Simulation summary

1. ε-NTi2(0 0 1) surface, 4.6 Å film: DFT-r2SCAN γ_surf 2.83 J/m²